orthorhombic manganese phosphide by r2SCAN => volume-specific absorption cross-section σ_abs/V of a small sphere in H₂O (400–700 nm) 12 μm²/μm³, volume-specific absorption cross-section σ_abs/V of a small sphere in H₂O (700–1350 nm) 5.1 μm²/μm³
Sr3RuO6 in P21/c by r2SCAN => Vzz at the Ru nucleus -9.79 ×10²¹ V/m², ηQ(Ru) 0.07, Ru NQCC (absolute value) 109 MHz, highest nuclear quadrupole resonance frequency of ruthenium 32.6 MHz